First-principles data

* 4H-SiC, substitutional Sc on the C site (Sc_{C}), 4H, h-site C, charge +3, 2 unpaired electrons, Sc off-site, interstitial-plus-vacancy-like, no free-carrier scattering, 1×10²⁰ cm⁻³: HSE06 (partly with r²SCAN force constants) + T-matrix and Boltzmann transport (remark: the same calculation in r2SCAN missed its lab check on dopants that give free carriers; the defect's scattering is probably a little low; leaves out scattering by the defect's spin or reorientation; from a small supercell, whose images affect the defect strongly) average inverse phonon lifetime due to defects at 2 THz 0.99 ns⁻¹, average inverse phonon lifetime due to defects at 3 THz 8.4 ns⁻¹, average inverse phonon lifetime due to defects at 4 THz 88 ns⁻¹, average inverse phonon lifetime due to defects at 6 THz 150 ns⁻¹, average inverse phonon lifetime due to defects at 8 THz 220 ns⁻¹, average inverse phonon lifetime due to defects at 12 THz 220 ns⁻¹
* alpha-quartz SiO2 (#154), K-C pair (K_{i}–C_{O}), lowest-energy structure taken separately for each charge: r2SCAN meta-GGA (remark: depends on the cell's size; not checked against measurements) rate of change with pressure of ET − EV for the (+1/0) level -59 meV/GPa, pressure coefficient of the energy separation from the (+1/0) level up to the CBM 152 meV/GPa
* Si vacancy near the heterointerface of Si0.5Ge0.5 coherently grown on Si(001), 2.0 Å into Si from interface 1, 4-fold Si-coordinated site: HSE06 hybrid DFT (remark: one site in one model; a nearby site is lower; a lower state of another sort isn't counted; this method missed its lab check) ε_vert(0→-1) − E_VBM(Si0.5Ge0.5) 0.48 eV, reorganisation energy released in charge state -1 after vertical charge transition from 0 0.21 eV, ε_vert(-1→0) − E_VBM(Si0.5Ge0.5) 0.10 eV, reorganisation energy released in charge state 0 after vertical charge transition from -1 0.17 eV, configuration-coordinate difference ΔQ between the 0 and -1 charge states 3.8 amu^½ Å
* Nb4N3 (#139), H diffusing interstitially, [001] direction, where diffusion is slowest, tunnelling not included: r²SCAN+rVV10 + harmonic transition-state theory on rescaled r²SCAN geometries and vibrations (remark: not checked against measurements; a lower path may have been missed) log10 diffusivity (m²/s, T = 100 °C) -53.3, log10 diffusivity (m²/s, T = 400 °C) -31.7, log10 diffusivity (m²/s, T = 800 °C) -21.8, diffusion Ea (local Arrhenius slope, 400 °C) 3.57 eV, common logarithm of the diffusion frequency factor D₀ in m²/s at 400 °C -4.9
* hydroxylated (0001) slab of hexagonal La2O3 (OH coverage: 10.0 nm⁻²), Zr atom (in C6H17N2OZr; bonded to 2 N and O, and to 2 O of the surface) of the adsorbed product of the step O-Zr(NEtMe)3* + H2O → O-Zr(NEtMe)2(OH)* + HNEtMe (earlier: Zr(NEtMe)4 binds at O-H and loses NEtMe as HNEtMe), adsorbate coverage of 0.83 per nm²: r²SCAN on r²SCAN+rVV10 geometries (remark: one of several forms of this termination; the surface is metastable, as it has a lower form; the product may have lower forms; a little less sure, as it converged slowly) Bader charge on core-ionised Zr, counting the hole's positive charge 2.47 e, change in adsorbate Bader electron population from the ground state to the core-hole state (overestimates electron transfer) 0.39
* amorphous In-Ga-Zn oxide (In:Ga:Zn = 4:2:3), Zn atom (bonded to 3 O; to 4 O without the defect; 3.77 Å from the defect) at an O vacancy with one H 2.7 Å away (charge -1; as H on metal; the missing O was bonded to 1 In, 1 Ga and 1 Zn; the metals nearest to the vacant site are Zn at 1.8 Å, In at 1.8 Å, In at 2.8 Å, In at 2.9 Å and Ga at 3.1 Å): HSE06 on r²SCAN geometries (remark: such values missed their lab check; a learned potential made the glass; metals trap two of the electrons, and in HSE06 such forms are almost never as stable as charge +1) ⁶⁷Zn NMR quadrupolar coupling parameter C_Q 47.9 MHz
* a-HfO2 on a-InGaZn4O7, O atom (bonded to 1 Ga at 1.85 Å, 1 Zn at 2.02 Å and 2 In at 2.25 to 2.27 Å; 2.3 Å from the defect's centre; 3.2 Å into the amorphous InGaZn4O7 from the interface) at a Zn vacancy with added H (charge -1; 1.4 Å into the amorphous InGaZn4O7 from the interface) in a stack: PBEsol ΔSCF on HSE06 geometries (remark: atoms' shifts narrowly missed their lab check; one small model of the interface; includes a wider rearrangement of the stack; the passivant doesn't stay bonded at the defect) O 1s core-electron binding energy shift (ΔCEBE), zeroed at the interior average of the amorphous InGaZn4O7 film without the defect 0.08 eV, initial-state contribution to the O 1s core-level shift relative to the mean line position inside defect-free amorphous InGaZn4O7 -0.06 eV, final-state relaxation component of the oxygen 1s photoemission shift from the average line inside the amorphous InGaZn4O7 before the defect is introduced 0.14 eV
* MeOH adsorbed on Ge(100)-(2×1), with one SH and one H on each dimer, and every SH on the same side of the row, adsorbed without dissociation, 0.78/nm²: r²SCAN+rVV10 (remark: not checked against measurements) energy of adsorption, negative when adsorption is favorable -0.54 eV